* PbHgCs₂ [Cmcm]: r²SCAN field gradient Vzz (Hg) -54.8 ×10²¹ V/m², field gradient's asymmetry (Hg) 0.43
* AgPt₂Y₅ [I4/mcm]: r²SCAN field gradient's asymmetry (Ag) 0.00